Computed values

Compound & System & Functional & Remark & TS energy shift, covered minus clean surface, gas-referenced [eV] \\
\hline
the reaction HCOOH* → CHOH* + O* on Ru(0001) precovered with 1.9 chd per nm² & 1.59 nm² cell, chd: 1,3-cyclohexadiene & RPBE//rev-vdW-DF2 & the clean surface's cell may differ in width & 0.30 \\
the reaction HCOOH* → CHOH* + O* on Mo(321) precovered with 3.0 (CH3)3CN per nm² & 1.67 nm² cell & optB88-vdW//rev-vdW-DF2 & the same calculation in rev-vdW-DF2 missed its lab check on clean surfaces' barriers; the layer has a lower arrangement that the search missed; counts from the reactant's rearranged layer; the search may have missed a lower arrangement of the layer; the clean surface's cell may differ in width & 0.29 \\
dissociation of adsorbed CH₃CH₂I into adsorbed CH₂CH₂I and H on Rh(111) at an EtCp precoverage of 1.9 nm⁻² & simulation cell of 1.57 nm² in the surface plane & r2SCAN+rVV10//rev-vdW-DF2 & the same calculation in rev-vdW-DF2 missed its lab check on clean surfaces' barriers; the barrier may be too high, as the path starts above the reactants' lowest state; only an estimate, as no saddle converged; the slab's lower magnetic state isn't used; a reactant or product has no intact minimum; the clean surface's cell may differ in width; further bonds break past the saddle & 0.99 \\
NH₃(ads) → NH₂(ads) + H(ads) on Ir(211) with 1.6 nm⁻² of preadsorbed hexafluoroacetylacetonate & 1.82 nm² cell, hfac: hexafluoroacetylacetonate & optB88-vdW//rev-vdW-DF2 & the same calculation in rev-vdW-DF2 missed its lab check on clean surfaces' barriers; the clean surface's cell may differ in width & -0.14 \\